Calculated properties

r2SCAN on HSE06 geometries predicts that Mg at the Sn position (MgSn) in rutile stannic oxide (charge 0, spin 1, about C2v symmetry, nucleus: Sn with 6 O at 2.01 to 2.15 Å, 2.15 Å from the atom with the most spin, mean of 2 alike) (remark: the isotropic part lacks core polarization) has a ¹¹⁹Sn isotropic hyperfine parameter of 78.4 MHz and an anisotropic part (A∥ − a)/2 of the ¹¹⁹Sn hyperfine interaction of 2.71 MHz.